Simulation summary

* gaseous Mo(OAc)2⁻, sextet, anion of: bis(acetato)molybdenum: ωB97X-D3(BJ) (remark: a ground state's spin is unsure) shortest Mo-O distance (center to ligand) 2.154 Å, longest Mo-O distance (center to ligand) 2.956 Å, smallest O-Mo-O angle 49 degrees, largest O-Mo-O angle 177 degrees
* gaseous MoO2H2⁺, doublet, rearranged, cation of: dihydridodioxomolybdenum: ωB97X-D3(BJ) shortest Mo-O distance 1.619 Å, shortest Mo-H distance 1.663 Å